hybrid DFT (HSE06) gives a titanium-for-zinc substitution (TiZn) in zinc indium gallium oxide ZnInGaO₄ (R3m, #160) (remark: a further charge may be stable; this method missed its lab check) an upper limit of the stable charge-state range of 2 e and a q_min (lowest stable charge state) of 0.00 e.

transition-state theory on r²SCAN+rVV10 gives the reaction [C5HF6O2]* + HfCp(NMe2)3 → NMe2* + [C5HF6O2]Hf(C5H5)(NMe2)2 (HfCp(NMe2)3 = (cyclopentadienyl)tris(dimethylamido)hafnium) at a full inhibitor layer of hexafluoroacetylacetone (enol) (bound by Hhfac + NH2* → C5HO2F6* + NH3; 1.7 per nm²), less one molecule per cell, on amorphous Si₃N₄, surface groups: 4.3 NH₂/nm² + 4.3 NH/nm² (in-plane cell area 1.16 nm², pressure of the gas 10 Pa) (remark: not checked against measurements; a higher saddle may lie on the way; from a constrained structure, not a true saddle; its edge-sharing tetrahedra may be unusually reactive; one patch of a glass that a learned potential made; other bonds change too; the slab has a lower form; with estimated vibrations) a log10 of the forward prefactor in s⁻¹ at 250 °C, with the adsorbed state as the initial state of 11.1 and a log10[k(250 °C)/s⁻¹] for the adsorbed precursor state reacting of -10.4.

r²SCAN-D4//PBE0-D3(BJ) gives the gas-phase reaction SbCl2(NHMe) → SbCl2 + NHMe (remark: not checked against measurements) a BDE at 298 K of 239.4 kJ mol⁻¹.

optB88-vdW//r²SCAN+rVV10 predicts that the reaction O-H* + ZnEt2 → O-ZnEt* + C2H6 (ZnEt2 = diethylzinc) on amorphous Al2O3 with 7.2 OH per nm² (1.11 nm² cell) (remark: not checked against measurements; one patch of a glass that a learned potential made; the slab has a lower form) has a ΔE, separated reactants → adsorbed products of -2.27 eV, an energy of the separated products relative to the separated reactants of -1.94 eV and a product desorption energy of 0.34 eV.

ωB97M-V//ωB97X-D3(BJ) gives gaseous TeO2(OH)2 (name: dihydroxodioxotellurium) a ΔE for cation relaxation from the neutral equilibrium structure of -0.70 eV and an anion relaxation energy (E_relaxed − E_neutral geometry) of -1.22 eV.

ωB97M-V//ωB97X-D3(BJ) predicts that the gas-phase addition pathway from Ta((CH₃)₃CN)(N(CH₃)₂)3 + NH₃ to Ta((CH₃)₃CNH)(N(CH₃)₂)3(NH₂) (remark: not checked against measurements) has a Δ‡H at 298 K (singlet PES, referenced to separated reactants) of 52.7 kJ mol⁻¹.

DFT (r2SCAN) predicts that the recoil ejection of O from the surface of (100) surface of TiN, initially bare, with 1.4 oxygen atoms added per square nanometer (momentum imparted along the outward normal to the topmost atom, O, held to the surface by 1 O-Ti bond, 0.71 nm² surface cell at 0 K) has a d(O–Ti) for the bond to the surface before the kick of 1.66 Å, a Bader effective charge of the struck oxygen atom before momentum transfer of -0.95 e and an average net atomic charge (Bader) per Ti atom bonded to it before the recoil is applied of 1.94 e.

RPBE gives the fcc Rh(111) / 1 atomic plane of bcc Mo(110) / fcc Rh(111) junction (layers named in order from the bottom, domain matching 6:5:6 in surface cells, strain within 3%, close-packed rows offset in azimuth by 19° then 19° relative to the preceding layer, one lead twinned relative to the other) (remark: the same calculation in r2SCAN missed its lab check; an idealized interface; a layer is distorted or partly rebuilt) a thermodynamic work of adhesion, Mo/upper Rh interface of 4.87 J/m².

TASK on r²SCAN geometries predicts that F-43m SiGe containing 7.3×10²⁰ cm⁻³ of Al_Ge defects (3.12% of Ge sites) (ordered-alloy model without spin-orbit coupling, periodic arrangement of neutral dopant atoms, undoped bulk r2SCAN cell dimensions) (remark: the same calculation in HSE06 missed its lab check) has an optical effective mass m*_opt (undoped host, rigid bands, same hole concentration) of 0.293 m_e and a rigid-band unscreened plasma energy of the pristine host at equal hole density of 1.86 eV.

ωB97M-V//r²SCAN+rVV10 gives HNEt2 adsorbed on Si(100)-(2×1), with one Cl on each dimer atom (molecularly adsorbed at 0.85 per nm²) (remark: not checked against measurements) an adsorption energy, defined as E(adsorbate/surface) − E(surface) − E(free adsorbate) of -0.39 eV.

HSE06 on r²SCAN geometries gives a Ga atom (neighbours O at 1.95, 1.97, 1.97, 1.98, 2.02 and 2.07 Å; nearest metal Ga at 2.84 Å; 3.64 Å from the defect) at an O vacancy (charge +2; the missing O was bonded to 1 In and 2 Ga; nearest metals In at 2.1 Å, Ga at 2.3 Å, Ga at 2.5 Å, Ga at 2.6 Å and Ga at 3.5 Å) in amorphous indium gallium zinc oxide with an atomic ratio of In:Ga:Zn = 2:3:1 (remark: such values missed their lab check; a learned potential made the glass; the sign means little, as η is near 1) a gallium-71 quadrupolar coupling C_Q of -6.3 MHz and an EFG asymmetry parameter η of 0.91.

HSE06 on r²SCAN geometries predicts that an O atom (bonded to 2 In and 1 Ga; 3.16 Å from the defect) at an O vacancy holding one H (charge -1; as H on metal; the missing O was bonded to 3 In; nearest metals Ga at 1.6 Å, In at 2.1 Å, In at 2.1 Å, In at 2.2 Å and In at 3.9 Å) in amorphous indium gallium zinc oxide with an atomic ratio of In:Ga:Zn = 10:1:1 (remark: such values missed their lab check; a learned potential made the glass; it may ionize in a larger cell; metals trap two of the electrons, and in HSE06 such forms are almost never as stable as charge +1) has a C_Q(¹⁷O) of 6.71 MHz.

r²SCAN ΔSCF gives a defect pair of the hydrogen interstitial and a fluorine-for-oxygen substitution (Hᵢ–F_O) in hafnium zirconium oxide HfZrO₄ (Pc, #7) (polar orthorhombic phase, Hf and Zr in alternate (001) planes, charge 0, on the O site with 2 Zr at 2.04 to 2.16 Å and 1 Hf at 2.13 Å, atom: Zr with 6 O at 2.05 to 2.35 Å, 1 H at 2.06 Å and 1 F at 2.52 Å, 2.1 Å from the defect) (remark: such values missed their lab check, which had only other elements) a Zr 3d binding energy shift with respect to the pristine bulk of -0.14 eV, an initial-state component of the zirconium 3d XPS chemical shift, referenced to the defect-free host of 0.02 eV and a final-state term of the Zr 3d CLS (referenced to the defect-free bulk) of -0.16 eV.

ωB97M-V//ωB97X-D3(BJ) predicts that the gas-phase dissociation SiI(NMe2) → SiI + NMe2 (remark: not checked against measurements) has a bond strength (BDE, 0 K) of 3.96 eV.

HSE06 on r²SCAN geometries gives an O atom (neighbours Zn at 1.93 Å (which has 4 O), Zn at 1.96 Å (3 O), Zn at 1.98 Å (4 O), In at 2.18 Å (5 O); 2.78 Å from the defect) at interstitial H (charge 0; as H on metal; nearest metals Zn at 1.6 Å, Zn at 1.7 Å, Zn at 2.8 Å, In at 2.9 Å and Zn at 3.4 Å) in In-Zn-O in the amorphous phase (In:Zn at. ratio 1:3) (remark: a learned potential made the glass; the structure isn't a minimum in HSE06; this form is never the stable one in HSE06) a spin-up minus spin-down s-electron count in the atomic PAW sphere of 0.003 electrons and a p contribution to the atom's net spin in its projector augmented-wave (PAW) sphere of 0.107 electrons.

ωB97M-V/SMD//B3LYP-D4 predicts that Ti-O bond breaking by HF(aq) in TiO₂ modeled as a TiF₃-OTi(OH)₃ cluster (1 M etchant, 3 extra explicit solvent waters, competing path to the lowest found, bond from metal to incoming group forms first) (remark: this method missed its lab check; the metal has fewer neighbors than in many solids, so may react far more easily than its film; the metal may hold too few waters; ωB97M-V's barriers on metals are below measured ones; forms with a further bridge, which can be much lower, were left out) has a largest free energy barrier at 25 °C measured from the reactants or any preceding minimum of 48.9 kJ mol⁻¹.